Simulation summary

Zr substituting for Ta (site 2 of 2) in Ta2WMoO11 (R3m) (1 in 4) was studied in rVV10, where its cell spin magnetic moment equals 0.995 μB and its largest atomic spin magnetic moment equals 0.229 μB. The (010) facet of Sr3Zn2Sn4 (C2/m) (9.3 Å thick film) was studied in hybrid DFT (HSE06), where its electronic DOS in a window of about ±0.2 eV centered on the Fermi energy equals 0.365 states/eV per atom. The (10-11) surface of La2Al2Se (R-3m) (14.9 Å film) was studied in r2SCAN+D4, where its electronic DOS in a window of about ±0.2 eV centered on the Fermi energy equals 0.516 states/eV per atom. The Se_O defect (site 9 of 9) in Ba2V3O9 (P2_1) (1 in every 18 substituted) was studied in DFT (r2SCAN), where its cell spin magnetic moment equals 2 μB and its largest atomic spin magnetic moment equals 0.774 μB. Within optPBE-vdW, TaSn3S8 (C2/m) is found to have a volume per atom of 23.7 Å^3/atom. Within mTASK, a freestanding sheet of InSbS (C2/m) (N = 4 layers) is found to have a m_e* of 0.31 m_0. Zr5RhZn4 (P4/mmm) was studied in hybrid DFT (HSE06) (remark: doubtful: it includes the strain energy of another functional's geometry), where its formation energy from the elements equals -0.41 eV per atom. BaAl2S4 (P4/nbm) was studied in DFT (PBEsol) (remark: without LO-TO splitting), where its ω_max(Γ) equals 512 1/cm.